According to HSE06+TS (on r2SCAN+D4's structures), tetragonal O12 S4 (No. 114) (scheme: MBD, parts: molecules) has a HSE06+TS lattice energy of 83.8 kJ/mol.